We ran r²SCAN on Rh₃NiAl₄ (space group P4/mmm, #123) and found that its density of electronic states g(E) within roughly 0.2 eV on either side of the Fermi level is 0.368 states/eV per atom, its G_Hill is 96.33 GPa, its Hill-averaged Young's modulus is 249.7 GPa, its c11 is 308.7 GPa, its c12 is 138.4 GPa and its c13 is 166.9 GPa. We ran LDA on SrH₂F₄ (space group Fddd, #70) and found that its theoretical electronic band gap is 7.05 eV.